DFT results

BaTiN2 [P4/nmm] by optB88-vdW => hole effective mass (harmonic mean over directions) 0.716 m_e
BaSnWO6 [P312] by r²SCAN+D3(BJ)-ATM => hole effective mass (harmonic mean over directions) 1.970 m_e
Bi2CdCaS4Br2 [No. 12] by r²SCAN+rVV10 => hole effective mass (harmonic mean over directions) 0.835 m_e
Ga5N2P2As [No. 44] by r2SCAN meta-GGA (remark: doubtful) => hole effective mass (harmonic mean over directions) 0.235 m_e